First-principles data

SrPbF4 (R-3m) / HSE12 / computed lowest direct band-gap energy E_dir: 6.755 eV
hcp Co (P63/mmc), +3% shear strain between [1-100] and [0001] / LDA (VWN) / magnetic moment per atom: 1.5 μB/atom [expt.: unstrained Co (P63/mmc): saturation moment per atom = 1.72 μB (from saturation magnetisation)]
AlNiH6 (R-3, No. 148) / PBEsol+SOC / electronic DOS in a window of about ±0.2 eV centered on the Fermi energy: 0.138 states/eV per atom
AlIrTiMg (F-43m, No. 216) / DFT-r2SCAN / one-third of the trace of the high-frequency dielectric tensor: 18.96 / direction-averaged n(0): 4.354 / birefringence n_∥ − n_⊥ relative to the optic axis: 0.000
H6O2ICl (R3m, No. 160), -2% biaxial strain parallel to (0001) / HSE06+D3 / computed lowest direct band-gap energy E_dir: 5.596 eV / elastic strain energy: 1.134 meV atom⁻¹ / avg. in-plane stress (+ = tension): -0.562 GPa
Ga3ZrHf2 (Cmmm, No. 65), +0.75% biaxial strain parallel to (001) / rMS-RPBEl / electronic DOS in a window of about ±0.2 eV centered on the Fermi energy: 0.670 states/eV per atom / elastic strain energy: 1.220 meV atom⁻¹ / avg. in-plane stress (+ = tension): 1.441 GPa
IrAsS (Pca2_1, No. 29) / DFT-r2SCAN (remark: doubtful) / m_h* (harmonic average over directions): 0.611 m_0
Zr4S2Se5Te (P3m1, No. 156) / DFT-r2SCAN / electronic DOS in a window of about ±0.4 eV centered on the Fermi energy: 0.205 states/eV per atom
Sn3ZrSe8 (P2/m, No. 10) / rVV10 / electronic DOS in a window of about ±0.4 eV centered on the Fermi energy: 0.348 states/eV per atom / Hill-averaged shear modulus G_H: 14.32 GPa / Hill Young's modulus E_H: 37.61 GPa / Poisson's ratio (Hill): 0.313
ordered Si0.5Ge0.5 (Fmmm, No. 69), (001) in-plane biaxial strain of -1.5%, no out-of-plane cell relaxation / DFT-PBEsol / elastic strain energy: 5.706 meV atom⁻¹ / avg. in-plane stress (+ = tension): -2.791 GPa
MgZnO2 (Cmmm), +1% biaxial strain in the (001) plane / DFT-PBEsol / elastic strain energy: 0.708 meV atom⁻¹ / avg. in-plane stress (+ = tension): 1.315 GPa
CaRaBaSO6 (F-43m, No. 216) / r2SCAN+D3(BJ) / ΔH_f: -2.4 eV per atom
BiSnHgAs (I2_12_12_1, No. 24) / r2SCAN+SOC / electronic DOS in a window of about ±0.2 eV centered on the Fermi energy: 0.112 states/eV per atom
SnGa2Sr3Si (Imm2, No. 44), shear strain of +0.75% between the [001] and [100] directions / r2SCAN+rVV10+SOC / electronic DOS in a window of about ±0.2 eV centered on the Fermi energy: 0.277 states/eV per atom / elastic strain energy: 0.158 meV atom⁻¹ / shear stress: 0.235 GPa
Y2NiZn (Amm2) / DFT-PBEsol / ΔH_f: -0.4 eV per atom
MgCu2In2S5 (Cm) / DFT-r2SCAN / d_min(In–first shell): 2.451 angstrom / longest In bond length in the first coordination shell: 2.520 angstrom